1. HgZnS2 in P3m1, trigonal: PW91 harmonic average of the effective mass of holes over crystal directions 0.201 m_e